Calculations on TiPb3O6 (P4/mmm, no. 123) with SevenNet-l3i5 (machine-learned potential) yield a volume of 14 A^3/atom.
With EAM (force field), we obtain for MoCu5 (R-3c) (+1.5% biaxial strain in the (0001) plane) a volume of 13 A^3/atom.
Calculations on a sheet of In2Ga4Se3S3 (+6% uniaxial strain along a shortest lattice vector) with GGA-PBE yield a directionally averaged hole effective mass (harmonic mean) of 3.159 m0.
Calculations on Ti2SO (Imm2) (-2% uniaxial strain along [100]) with MACE-MPA-0 (machine-learned potential) yield a volume of 13 A^3/atom.